Within r²SCAN, Fe2PdPt9 [P4/mmm] is found to have a ρλ figure of merit along the worst transport axis of 14.5 ×10⁻¹⁶ Ω m² and a spin polarisation of the current of 2 %.
The Mössbauer signal from 119Sn nuclei in Au5Sn [P-1] was studied in r²SCAN, where its Sn isomer shift relative to CaSnO3 or SnO2 equals 2.23 mm/s, its Sn quadrupole splitting equals -0.29 mm/s, its tin electric field gradient (Vzz) equals 3.10 ×10²¹ V/m² and its (Vxx − Vyy)/Vzz at the Sn site equals 0.91.
Within r²SCAN+rVV10, Sr6SbP2I3 [C2/m] is found to have a dNN(Sr–P) of 3.03 Å, a dNN(Sr–Sb) of 3.21 Å and a dNN(Sr–I) of 3.44 Å.
Within r²SCAN, Sr2CaAl2P4 [C2/m] is found to have a bulk elastic modulus of 52 GPa.
Within r²SCAN + SOC, C13HF9N2 [P-1] is found to have a SOC-induced valence-band spin splitting of 0.00 meV, a valence-band spin-splitting strength αv of 0.00 eV Å, a conduction-band spin splitting of 0.00 meV and a linear spin-splitting coefficient of the conduction band of 0.00 eV Å.
Ni2Rh3Pt8 [P-1] was studied in r²SCAN, where its DOS at the Fermi level (SOC included) equals 1.20 per eV per atom and its cohesive energy Ec including the spin-orbit interaction equals 5.13 eV atom⁻¹.
Li4Pa3HfSe8 [R-3m] was studied in r²SCAN, where its volume equals 23 Å³ per atom.
Within r²SCAN+U, LiCrV(PO4)2(OH)2 [P1] is found to have a per-atom electron population of the occupied Cr(3d) states of 4.0, a centroid of the occupied Cr 3d PDOS (E_VBM = 0) of -2.34 eV, a per-atom electron population of the occupied V(3d) states of 2.9, a centroid of the occupied V 3d PDOS (E_VBM = 0) of -3.54 eV, a per-atom electron population of the occupied H(1s) states of 0.3 and a centroid of the occupied H 1s PDOS (E_VBM = 0) of -6.67 eV.
V2RhAl2 [I4/mmm] was studied in r²SCAN (remark: metallic, and in good metals electrons carry most of the heat), where its K/μ equals 1.71, its longitudinal wave velocity equals 7.13 km/s, its transverse speed of sound equals 4.09 km/s, its average sound velocity equals 4.54 km/s, its θD equals 565 K and its minimal lattice thermal conductivity (k_min) equals 1.5 W/(m·K).
Ca4In3Ge [P4/mmm] was studied in r²SCAN, where its bulk elastic modulus equals 40 GPa.
Within r²SCAN, TaVSn [Cmcm] is found to have a formation energy per atom of 0.0 eV atom⁻¹.
Within r²SCAN, BaCuTiSe3 [Cmcm] is found to have a c-axis electron effective mass of 0.44 m_e, a conduction-band effective mass along a of 1.4 m_e and an electron effective mass along [010] of 18 m_e.